r²SCAN run on HfCoGe (Pnma), (201) facet finished: surface energy = 2.2 J/m²
r²SCAN run on NbRhSn (F-43m), (311) facet (remark: may be polar) finished: surface energy = 2.1 J/m²